DFT results

At the PBE0 level, α-NaMnO2 in C2/m shows an energy of formation of -1.92 eV per atom.
At the r2SCAN level, Hg₅Cs₂Br₂Cl₁₀ in C2/m shows a volume of 31.7 Å³ per atom.
According to HSE06, Si(CN)Cl3 in R3m has a computed least direct gap of 7.05 eV.
According to PBE, Li₂SeO₄·H₂O in P2₁ has a density of 2.44 g/cm³, an energy above competing phases of 7 meV/atom and a cohesive energy of 3.93 eV/atom. When Li2SeO4·H2O (P21) is measured, the density is 2.56 g/cm³ (monoclinic).
According to r2SCAN, Al₆Co₃Ce in Pmma has a net moment of 0.12 μB per atom.
According to DD-r2SCANH with spin-orbit coupling, PdK₂Cl₄ in P4/mmm has an excess of the least direct gap over the band gap by DD-r2SCANH of 0.00 eV.
At the r2SCAN level, Ag₄Mg₃Gd in Im3̄m shows an energy of formation of -0.11 eV per atom.
At the r2SCAN level, IrCeB in P2₁2₁2₁ shows a density of 11.36 g/cm³, an energy above competing phases of 74 meV/atom, a cohesive energy of 6.49 eV/atom and a states at Fermi level of 1.10 per eV per atom.
At the r2SCAN+U level, BiNiO3 in R3c shows an energy of formation of -1.15 eV per atom.
According to PBE, α-YSF in P4/nmm has a bulk modulus of 105 GPa.
At the r2SCAN+U level, double perovskite MoCrCa₂O₆ shows a volume of 11.3 Å³ per atom.
At the PBEsol+DMFT at 600 K level, WMnO₄ in P2/c (double counting: following, kelvin: 600) shows a magnetic ions' share of the states at the poorer edge of the gap by DMFT, taken as 0 if there is no gap or a wide band sets it of 4 % and a mean lasting moment of the Mn atoms by DMFT of 4.8 μB.
At the r2SCAN level, CoMnGe in P6₃mc shows an energy of formation of -0.18 eV per atom.
According to r2SCAN, ThMn₄Ni₃O₁₂ in Im3̄ has a net moment of 0.40 μB per atom.
At the PBE level, MnCaAs in P4/nmm shows a net moment of 0.00 μB per atom.
According to r2SCAN, tetragonal GaPtMn₂ has a density of 10.72 g/cm³, an energy above competing phases of 16 meV/atom, a cohesive energy of 4.26 eV/atom and a states at Fermi level of 0.46 per eV per atom.
At the r2SCAN+rVV10 level, BiMgLi in P6₃mc shows a volume of 25.5 Å³ per atom.
At the r2SCAN level, NiKO₂ in P4₁2₁2 shows a largest atomic moment of 1.64 μB, a magnetisation of 0.00 T and a lead of parallel spins over the best other order of -232 meV per magnetic atom.
At the r2SCAN level, PtCo₂Ti in P4/mmm shows a volume of 12.9 Å³ per atom.
At the r2SCAN level, BAsH₂ in P2₁3 shows a computed band gap of 3.59 eV.
At the r2SCAN level, α-B₂O₃ in P3₁21 shows a density of 2.53 g/cm³, an energy above competing phases of -1925 meV/atom and a cohesive energy of 6.72 eV/atom. As measured, it has a density of 2.56 g/cm³ (B2O3-I (hexagonal)) and a cohesive energy of 6.4718 eV per atom (hexagonal, 0 K).
At the r2SCAN+rVV10 level, Tl2HgS2 in C2/m shows a density of 7.99 g/cm³, an energy above competing phases of 48 meV/atom and a cohesive energy of 2.63 eV/atom.
According to r2SCAN, Li2AuO2 in C2/m has a volume of 11.4 Å³ per atom.
According to HSE06, TlFe2Se2 in C2/m has a computed least direct gap of 1.33 eV.
According to PBE, Sc3Mn2Ge3 in Cmcm has a largest atomic moment of 2.60 μB, a magnetisation of 0.00 T, a size of the spin polarisation at Fermi level of 0.0 % and a lead of parallel spins over the best other order of -54 meV per magnetic atom.
At the PBE level, half-Heusler TiPdSn in F-43m shows a volume of 20.0 Å³ per atom.
At the the RPA on formation and cohesion (on PBEsol's orbitals) level, PdCd in P4/mmm shows a formation energy by the RPA of -0.48 eV per atom and a cohesive energy by the RPA of 2.71 eV per atom.
At the r2SCAN level, CrAgTe₂ in R3m shows a net moment of 0.00 μB per atom.
At the r2SCAN level, Zr₂Sc₃N₄ in R3̄m shows a volume of 13.2 Å³ per atom.
According to r2SCAN, NaFeSe₂O₈ in C2/m has a computed least direct gap of 1.79 eV.
According to rev-vdW-DF2, YBa₂Li₂N₃ in P3m1 has a net moment of 0.00 μB per atom.
At the r2SCAN level, Mn2Fe3Co in P4/nmm shows a density of 7.53 g/cm³, a cohesive energy of 4.26 eV/atom and a states at Fermi level of 0.54 per eV per atom.